{"formula": "KNO2", "sg": "#8", "xc": "r2SCAN, of the electrons alone, at long wavelengths", "index of refraction": 1.432, "birefringence": 0.220, "experiment": "KNO2 (R-3m): refractive index = 1.4 (at 589 nm, along c)"}
{"formula": "LiCa2SiN3", "sg": "C2/c", "xc": "r2SCAN, of the electrons alone, at long wavelengths", "index of refraction": 2.184, "birefringence": 0.067}
{"formula": "RaSiO3", "sg": "#36", "xc": "r2SCAN, of the electrons alone, at long wavelengths", "index of refraction": 1.696, "birefringence": 0.021}
{"formula": "TaNaO3", "sg": "#160", "xc": "r2SCAN, of the electrons alone, at long wavelengths", "index of refraction": 2.130, "birefringence": 0.020}
{"formula": "RbBiHf2O6", "sg": "R3", "xc": "r2SCAN, of the electrons alone, at long wavelengths", "index of refraction": 2.120, "birefringence": 0.105}
{"formula": "ThSi4O10", "sg": "#130", "xc": "r2SCAN, of the electrons alone, at long wavelengths", "index of refraction": 1.579, "birefringence": 0.046}
{"formula": "KNaAg2Cl4", "sg": "Cmmm", "xc": "r2SCAN, of the electrons alone", "index of refraction": 1.841, "birefringence": 0.011}
{"formula": "K2SrBe2H8", "sg": "R-3m", "xc": "r2SCAN, of the electrons alone, at long wavelengths", "index of refraction": 1.756, "birefringence": 0.051}
{"formula": "SnCdK2S4", "sg": "#82", "xc": "r2SCAN, of the electrons alone, at long wavelengths", "index of refraction": 2.048, "birefringence": 0.092}
{"formula": "CaBO3H", "sg": "#4", "xc": "r2SCAN, of the electrons alone, at long wavelengths", "index of refraction": 1.628, "birefringence": 0.115, "experiment": "CaBO3H (sibirskite, P21/c): refractive index = 1.555 (at 589 nm, least principal value)"}
{"formula": "TiOF2", "sg": "#6", "xc": "r2SCAN, of the electrons alone, at long wavelengths", "index of refraction": 1.851, "birefringence": 0.466}
{"formula": "NbSm3O7", "sg": "#40", "xc": "r2SCAN, of the electrons alone, at long wavelengths", "index of refraction": 2.128, "birefringence": 0.042}
{"formula": "CaBr2Cl4", "sg": "#10", "xc": "r2SCAN, of the electrons alone", "index of refraction": 1.928}
{"formula": "TaAgO3", "sg": "#2", "xc": "r2SCAN, of the electrons alone, at long wavelengths", "index of refraction": 2.267, "birefringence": 0.184}
{"formula": "V2ZrO7", "sg": "#205", "xc": "r2SCAN, of the electrons alone, at long wavelengths", "index of refraction": 1.965, "birefringence": 0.000}
{"formula": "TiO2", "sg": "#65", "xc": "r2SCAN, of the electrons alone, at long wavelengths", "index of refraction": 2.353, "birefringence": 0.450, "experiment": "TiO2 (phase not stated): refractive index = 2.586, size of the birefringence = 0.287 (single crystal)"}
{"formula": "La2O2CN2", "sg": "#64", "xc": "r2SCAN, of the electrons alone, at long wavelengths", "index of refraction": 2.080, "birefringence": 0.192}
{"formula": "CuBiS2", "sg": "#36", "xc": "r2SCAN, of the electrons alone, at long wavelengths", "index of refraction": 3.440, "birefringence": 0.254}
{"formula": "Ta4SrO11", "sg": "#182", "xc": "r2SCAN, of the electrons alone, at long wavelengths", "index of refraction": 2.185, "birefringence": 0.062}
{"formula": "Ti2ZrS6", "sg": "#12", "xc": "r2SCAN, of the electrons alone, at long wavelengths", "index of refraction": 3.358, "birefringence": 1.432}
{"formula": "Na2ZnGeS4", "sg": "C2/c", "xc": "r2SCAN, of the electrons alone, at long wavelengths", "index of refraction": 2.108, "birefringence": 0.109}
{"formula": "MoO3H", "sg": "#1", "xc": "r2SCAN, of the electrons alone", "index of refraction": 2.387, "birefringence": 0.403}
{"formula": "BaCs2F4", "sg": "#65", "xc": "r2SCAN, of the electrons alone, at long wavelengths", "index of refraction": 1.395, "birefringence": 0.042}
{"formula": "ordered Cd0.2Zn0.8Se", "sg": "#119", "xc": "r2SCAN, of the electrons alone", "index of refraction": 2.545, "birefringence": 0.013}
{"formula": "Be4Na2O5", "sg": "#8", "xc": "r2SCAN, of the electrons alone, at long wavelengths", "index of refraction": 1.617, "birefringence": 0.018}
{"formula": "TaLi7O6", "sg": "#146", "xc": "r2SCAN, of the electrons alone, at long wavelengths", "index of refraction": 1.799, "birefringence": 0.039}
{"formula": "CuDy3GeS7", "sg": "#173", "xc": "r2SCAN, of the electrons alone, at long wavelengths", "index of refraction": 2.670, "birefringence": 0.040}
{"formula": "NaBO2", "sg": "#167", "xc": "r2SCAN, of the electrons alone, at long wavelengths", "index of refraction": 1.358, "birefringence": 0.118}
{"formula": "CaZnSe4C4N4", "sg": "#2", "xc": "r2SCAN, of the electrons alone, at long wavelengths", "index of refraction": 1.850, "birefringence": 0.437}
{"formula": "BiLuBaS4", "sg": "#62", "xc": "PBEsol, of the electrons alone, at long wavelengths", "index of refraction": 2.877, "birefringence": 0.131}
{"formula": "Sr3RbSbO6", "sg": "#167", "xc": "r2SCAN, of the electrons alone, at long wavelengths", "index of refraction": 1.863, "birefringence": 0.013}
{"formula": "BiSbSe2S", "sg": "#156", "xc": "r2SCAN, of the electrons alone, at long wavelengths", "index of refraction": 3.816, "birefringence": 1.256}